Calculated properties

Formula, Case, Method, Remark, C_Q (e²qQ/h) of ⁷¹Ga [MHz]
amorphous Ga₂O₃, "Ga atom (bonded to 5 O at 1.82 to 1.99 Å), defect-free quenched configuration #5", HSE06 on r²SCAN geometries, such values missed their lab check; a learned potential made the glass, 7.0